{"compound": "Hg₂SSe(10-10)", "space_group": "No. 186", "system": "7.5 Å thick film", "method": "LDA", "surface energy [J/m2]": 0.4}
{"compound": "FeB-type hafnium monosilicide(100)", "system": "3.4 Å thick film", "method": "SevenNet-0 (machine-learned potential)", "surface energy [J/m2]": 2.3}
{"compound": "CrMoCN(11-20)", "space_group": "No. 187", "system": "4.2 Å thick film", "method": "PBEsol", "remark": "doubtful", "surface energy [J/m2]": 3.2}
{"compound": "wurtzite boron nitride(11-20)", "system": "6.4 Å thick film", "method": "WC", "remark": "doubtful: it includes the strain energy of another functional's geometry", "surface energy [J/m2]": 2.8}
{"compound": "L21 Ni₂MnSn(110)", "system": "4.2 Å thick film", "method": "MACE-MPA-0 (machine-learned potential)", "surface energy [J/m2]": 1.2}
{"compound": "γ-TiCu(001)", "system": "17.8 Å thick film", "method": "PBEsol", "remark": "doubtful: it includes the strain energy of another functional's geometry", "surface energy [J/m2]": 2.7}
{"compound": "Cd2SeTe", "space_group": "P3m1", "system": "(11-20) surface, 4.4 Å film", "method": "PET-OMAD-S+D3(BJ) (machine-learned potential)", "surface energy [J/m2]": 0.4}
{"compound": "MnGe (manganese monogermanide)", "space_group": "No. 198", "system": "(001)-oriented surface, 9.5 Å thick film", "method": "MACE-MPA-0 (machine-learned potential)", "surface energy [J/m2]": 1.2}
{"compound": "B2 ScRh(110)", "space_group": "No. 221", "system": "13.5 Å thick film", "method": "LDA", "remark": "doubtful: it includes the strain energy of another functional's geometry", "surface energy [J/m2]": 1.9}
{"compound": "Mg (magnesium)", "space_group": "No. 166", "system": "(0001)-oriented surface, 5.2 Å thick film", "method": "PBEsol", "surface energy [J/m2]": 0.7, "expt.": "Mg (P63/mmc): mean surface energy = 0.79 J/m²"}
{"compound": "SnSi₄C₃Ge₂(100)", "space_group": "No. 119", "system": "3.5 Å thick film", "method": "PBEsol", "surface energy [J/m2]": 0.9}
{"compound": "TiO₂ (titanium dioxide)", "space_group": "No. 62", "system": "(001)-oriented surface, 13.6 Å thick film", "method": "Buckingham (force field)", "surface energy [J/m2]": 0.7, "expt.": "TiO2 (rutile, P42/mnm): mean surface energy = 2.2 J/m² (anhydrous surface)"}
{"compound": "HfPdAl(110)", "space_group": "No. 216", "system": "10.9 Å thick film", "method": "AM05", "remark": "doubtful: it includes the strain energy of another functional's geometry", "surface energy [J/m2]": 1.8}
{"compound": "Al₂O₃ (alumina)", "space_group": "No. 160", "system": "(11-20)-oriented surface, 7.6 Å thick film", "method": "rigid-ion Morse (force field)", "surface energy [J/m2]": 2.5, "expt.": "Al2O3 (phase not stated): mean surface energy = 0.905 J/m² (face)"}
{"compound": "MgBi₂TiO₆(11-20)", "space_group": "No. 148", "system": "11.3 Å thick film", "method": "PBEsol", "surface energy [J/m2]": 0.9}
{"compound": "TiAl₂(001)", "space_group": "No. 141", "system": "18.1 Å thick film", "method": "PBEsol", "surface energy [J/m2]": 1.8}
{"compound": "CsO₃Cl(100)", "space_group": "No. 31", "system": "13.1 Å thick film", "method": "MACE-MPA-0 (machine-learned potential)", "surface energy [J/m2]": 0.2}
{"compound": "VNbS₄(010)", "space_group": "No. 65", "system": "4.1 Å thick film", "method": "PET-OMAD-S (machine-learned potential)", "surface energy [J/m2]": 0.7}
{"compound": "alpha-iron(001)", "system": "5.7 Å thick film", "method": "RPBE", "remark": "doubtful: it includes the strain energy of another functional's geometry", "surface energy [J/m2]": 2.4, "expt.": "Fe (Im-3m): mean surface energy = 2.1 J/m² (generally measured just below the melting point)"}
{"compound": "RuCoAl₄(11-20)", "space_group": "No. 166", "system": "4.1 Å thick film", "method": "PET-OMat-S (machine-learned potential)", "surface energy [J/m2]": 1.4}
{"compound": "AgAu2", "space_group": "Immm", "system": "(010) surface, 10.2 Å film", "method": "EAM (force field)", "surface energy [J/m2]": 1.0}
{"compound": "CaZn₃O₄(010)", "space_group": "No. 38", "system": "3.9 Å thick film", "method": "PBEsol+D3(BJ)", "remark": "doubtful: it includes the strain energy of another functional's geometry", "surface energy [J/m2]": 2.8}
{"compound": "CoNiCu", "space_group": "Imm2", "system": "(010) surface, 8.8 Å film", "method": "PBE", "remark": "doubtful: it includes the strain energy of another functional's geometry", "surface energy [J/m2]": 2.4}
{"compound": "Zn₂CdS₃(100)", "space_group": "No. 36", "system": "11.9 Å thick film", "method": "Stillinger-Weber (force field)", "surface energy [J/m2]": 1.1}